When a (112) slab of BaLa2ZnS5 (barium lanthanum zinc sulfide) [I4/mcm] is calculated with the study of adsorption in HSE06 (starting from r2SCAN's structures), the adsorption energy of CO by HSE06 is -0.35 eV.
When a (010) slab of zinc silicon nitride (ZnSiN2) [Pmc21] is calculated with the study of adsorption in HSE06 (starting from r2SCAN's structures), the adsorption energy of CO by HSE06 is -0.40 eV.
We ran the study of adsorption in HSE06 (starting from r2SCAN+rVV10's structures) on the (001) surface of Ag2PbTe3 [Immm] and found that its adsorption energy of CO by HSE06 is -0.04 eV.
When the (0001) surface of ZnZrCl6 [P-31c] is calculated with the study of adsorption in HSE06 (starting from r2SCAN+rVV10's structures), the adsorption energy of CO by HSE06 is 0.01 eV.
When the (100) surface of Mg3ZnTe4 [P-43m] is calculated with the study of adsorption in HSE06 (starting from r2SCAN's structures), the adsorption energy of CO by HSE06 is -0.24 eV.
When a (001) slab of zirconium trichloride (ZrCl3) [C2/m] is calculated with the study of adsorption in HSE06 (starting from r2SCAN+rVV10's structures), the adsorption energy of CO by HSE06 is 0.02 eV.
We ran the study of adsorption in HSE06 (starting from r2SCAN+rVV10's structures) on a (0001) slab of Tl6SnBr8 (thallium tin bromide) [R-3] and found that its adsorption energy of CO by HSE06 is -0.06 eV.
When a (11-20) slab of Mg4HgSe5 (magnesium mercury selenide) [P3m1] is calculated with the study of adsorption in HSE06 (starting from r2SCAN+rVV10's structures), the adsorption energy of CO by HSE06 is -0.38 eV.
When a (0001) slab of HfZr intermetallic [P-6m2] is calculated with the study of adsorption in HSE06 (starting from r2SCAN's structures) (remark: on one of two sides that nearly tie), the adsorption energy of CO by HSE06 is -3.495 eV.
We ran the study of adsorption in HSE06 (starting from r2SCAN's structures) on a (31-1) slab of indium gallium zinc oxide (ZnInGaO4) [P2/m] (slab: large) and found that its adsorption energy of CO by HSE06 is -1.33 eV.
When a (010) slab of AgCd2InS4 (silver cadmium indium sulfide) [Cm] is calculated with the study of adsorption in HSE06 (starting from r2SCAN's structures), the adsorption energy of CO by HSE06 is -0.27 eV.
When a (110) slab of Gd3FeO6 (gadolinium iron oxide) [Cmc21] is calculated with the study of adsorption in HSE06 (starting from r2SCAN's structures), the adsorption energy of CO by HSE06 is -0.13 eV.
We ran the study of adsorption in HSE06 (starting from r2SCAN+rVV10's structures) on a (10-2)-oriented BiSb3Se6 surface [P21/m] (slab: large) and found that its adsorption energy of CO by HSE06 is -0.02 eV.
When a (116) slab of Ca2TiPt7P3 (calcium titanium platinum phosphide) [I-4m2] is calculated with the study of adsorption in HSE06 (starting from r2SCAN's structures), the adsorption energy of CO by HSE06 is -0.974 eV.
We ran the study of adsorption in HSE06 (starting from r2SCAN's structures) on the (100) surface of InGa3As4 [P-43m] and found that its adsorption energy of CO by HSE06 is -0.05 eV.
When a (010)-oriented HgAg2SiTeS3 surface [Cm] is calculated with the study of adsorption in HSE06 (starting from r2SCAN+rVV10's structures), the adsorption energy of CO by HSE06 is -0.25 eV.
When a (001) slab of BiScS3 (bismuth scandium sulfide) [Pnma] (slab: large) is calculated with the study of adsorption in HSE06 (starting from r2SCAN+rVV10's structures), the adsorption energy of CO by HSE06 is -0.07 eV.
When a (110) slab of Rb2NaMoCl6 (rubidium sodium molybdenum chloride) [Fm-3m] is calculated with the study of adsorption in HSE06 (starting from r2SCAN's structures), the adsorption energy of CO by HSE06 is -0.17 eV.